{"compound": "Ni₂CoGe₂", "space_group": "Pnma, no. 62", "method": "r²SCAN", "E_form [eV atom⁻¹]": -0.20}
{"compound": "HfSc₂N", "space_group": "P6₃/mmc, no. 194", "method": "r²SCAN", "E_form [eV atom⁻¹]": -1.06}
{"compound": "Nb₃Li₂O₃", "space_group": "P2/m, no. 10", "method": "r²SCAN", "E_form [eV atom⁻¹]": -1.88}
{"compound": "InNbRuS5", "space_group": "I-4", "method": "r²SCAN+rVV10", "E_form [eV atom⁻¹]": -0.80}
{"compound": "ScNaGeS₄", "space_group": "Pnma, no. 62", "method": "r²SCAN+rVV10", "E_form [eV atom⁻¹]": -1.29}
{"compound": "CaZrSe3", "space_group": "P6/mmm", "method": "r²SCAN", "E_form [eV atom⁻¹]": -1.64}
{"compound": "Ag4RuO5", "space_group": "P2/c", "method": "r²SCAN", "E_form [eV atom⁻¹]": -0.45}
{"compound": "InMgSi", "space_group": "Pnma, no. 62", "method": "r²SCAN", "E_form [eV atom⁻¹]": 0.10}